DFT results

VNb2N3 (space group I4/mmm) was studied in BLYP (remark: doubtful: it includes the strain energy of another functional's geometry), where its enthalpy of formation equals -0.84 eV atom⁻¹.
Within PET-OMat-S (machine-learned potential), In2W2C (space group P6_3/mmc) (remark: without LO-TO splitting) is found to have a highest Γ-point phonon frequency of 582 cm⁻¹.
AlCo4Ti5 (space group P4/mmm) (-2% biaxial strain in the (110) plane) was studied in DFT (r2SCAN) (remark: doubtful), where its density of states N(E) averaged over approximately EF ± 0.2 eV equals 0.668 states/eV per atom and its spin polarization near the Fermi level equals 42.30 %.
Within r2SCAN+rVV10, Hf5S3Se6Te (space group P3m1) is found to have an enthalpy of formation of -1.59 eV atom⁻¹.